Simulation summary

Rb3BeH5 in I4/mcm | DFT (r2SCAN) | effective mass of electrons 0.98 m₀
Rb3CdNi2F9 in P-3m1 | r2SCAN+U | effective mass of electrons 2.90 m₀
Y<sub>3</sub>NaF<sub>10</sub> in Fm-3m | DFT (r2SCAN) | effective mass of electrons 0.81 m₀
NpHgSr<sub>2</sub>S<sub>5</sub> in Cmc2<sub>1</sub> | r2SCAN+rVV10 | effective mass of electrons 11.00 m₀
Na<sub>4</sub>KGeAs<sub>3</sub> in Pnma | r2SCAN+rVV10 | effective mass of electrons 0.54 m₀
C32H28CaO14PbS4 in C2/m | r2SCAN+rVV10 | effective mass of electrons 4.80 m₀
CaBi<sub>2</sub>O<sub>7</sub>B<sub>2</sub> in Pnma | r2SCAN+rVV10 | effective mass of electrons 0.58 m₀
C<sub>16</sub>H<sub>12</sub>F<sub>3</sub>NO<sub>3</sub> in P-1 | r2SCAN+rVV10 | effective mass of electrons 19.00 m₀